Computed values

compound	symmetry	case	theory	remark	principal ¹³⁹La hyperfine coupling of smallest magnitude [MHz]	intermediate-magnitude principal value of the ¹³⁹La hyperfine tensor [MHz]	principal ¹³⁹La hyperfine coupling of largest magnitude [MHz]
hexagonal La2O3	P-3m1	Cr on La's site, charge +1, spin 1, about C3v symmetry, nucleus: La with 7 O at 2.36 to 2.67 Å, 3.98 Å from the atom with the most spin, mean of 6 alike	HSE06	hardly checked against measurements for such a metal; the isotropic part lacks core polarization	-0.46	-0.61	-1.53